| Formula | Space group | Case | Theory | Mean interatomic distance between rhodium and its 12 nearest neighbouring atoms [angstrom] | Mean interatomic distance between nickel and its 12 nearest neighbouring atoms [angstrom] |
|---|---|---|---|---|---|
| RhNiW | C2/m, monoclinic | 2/2 superlattice | DFT (r2SCAN) | 2.687 | 2.641 |
| RhNiTa2 | P2/m, monoclinic | 4/4 superlattice | DFT (r2SCAN) | 2.791 | 2.731 |